Simulation summary

crystal	space group	system	method	remark	result
TaVH	Cm	(010) surface, 6.4 Å film	PET-OMAD-S (machine-learned potential)	-	surface energy per unit area 2.56 J/m2
ordered Sn₀.₅Si₀.₅O₂	Cmmm	-	GGA-PBE	doubtful: it includes the strain energy of another functional's geometry	ΔHf -1.95 eV/atom
Hg2SSe	P63mc	-	PET-MAD-S 1.6 (machine-learned potential)	without LO-TO splitting	highest optical phonon frequency at Γ 246 cm-1
AuCuSnBi(11-20)	P3m1	6.7 Å thick film	GGA-PBE	-	surface energy per unit area 0.56 J/m2